sodium peroxide (NaO) (space group P63/mmc, hexagonal), (11-20) surface, 9.2 Å film / DFT (r2SCAN) / ionisation energy 3.37 eV
CdHg3ZnSe5 (space group Imm2), (100) surface, 8.5 Å film / DFT (PBEsol) / ionisation energy 5.38 eV
silver aluminum selenide (AgAlSe2) (space group P42/m, tetragonal), (101) surface, 4.3 Å film / DFT (PBEsol) / ionisation energy 5.53 eV
In2Ag2GeO6 (space group C2/m, monoclinic), (010) surface, 9.5 Å film / DFT (LDA) / ionisation energy 5.01 eV
Bi2Se2Te (space group Immm, orthorhombic), (100) surface, 12.7 Å film / hybrid DFT (HSE06) / ionisation energy 5.57 eV
rubidium pentafluoroantimonate (Rb2SbF5) (space group Cmcm, orthorhombic), (001) surface, 10.2 Å film / hybrid DFT (HSE06) / ionisation energy 6.60 eV
GeSi2 (space group I41/amd, tetragonal), (001) surface, 12.4 Å film, hydrogen-capped / DFT (LDA) / ionisation energy 4.92 eV
HgTl2SiSe4 (space group I-42m, tetragonal), (100) surface, 11.9 Å film / hybrid DFT (HSE06) / ionisation energy 5.79 eV
Ag2SnS2Te (space group Cmc21), (100) surface, 12.3 Å film / GAM / ionisation energy 5.40 eV
TlThTe2Br (space group P21/m, monoclinic), (001) surface, 9.1 Å film / DFT (r2SCAN) / ionisation energy 6.11 eV
Li2FrAs (space group Pmmn, orthorhombic), (010) surface, 14.1 Å film / DFT (PBEsol) / ionisation energy 2.73 eV
PrCsS2 (space group R-3m, rhombohedral), (11-20) surface, 4.2 Å film / DFT (PBEsol) / ionisation energy 3.10 eV
GaFrSSe (space group P-1, triclinic), (100) surface, 11.1 Å film / hybrid DFT (HSE06) / ionisation energy 5.75 eV
Ra2GeO4 (space group I4/mmm, tetragonal), (001) surface, 6.7 Å film / r2SCAN+D3(BJ) / ionisation energy 2.82 eV
HNiOCl (space group P63mc, hexagonal), (11-20) surface, 6.6 Å film / DFT (PBEsol) / ionisation energy 6.03 eV
HgCd2Te3 (space group Cc, monoclinic), (010) surface, 20.7 Å film / DFT (PBEsol) / ionisation energy 5.10 eV
BaZnOS (space group Pca21), (110) surface, 10.2 Å film / GAM / ionisation energy 4.22 eV
AgBaSbSe3 (space group P21/m, monoclinic), (010) surface, 10.6 Å film / hybrid DFT (HSE06) / ionisation energy 4.79 eV
Mo2S3Te (space group P2/m, monoclinic), two-dimensional structure, 1 layer / HSE06+D3 (remark: doubtful) / ionisation energy 6.46 eV
CaH2F4 (space group Fddd, orthorhombic), (010) surface, 12.6 Å film / DFT (LDA) / ionisation energy 8.84 eV
Mo2Sn2S5Se3 (space group Cm, monoclinic), two-dimensional structure, 1 layer / HSE06+D3 (remark: doubtful) / ionisation energy 5.90 eV
AgSbTe2 (space group C2/m), (010) surface, 8.6 Å film / DFT (r2SCAN) / ionisation energy 4.29 eV
In2NAs (space group Pmc21, orthorhombic), (110) surface, 13.5 Å film / DFT (r2SCAN) / ionisation energy 5.14 eV
lithium lutetium fluoride (LiLuF4) (space group I41/a, tetragonal), (101) surface, 9.2 Å film / OFR2 / ionisation energy 7.63 eV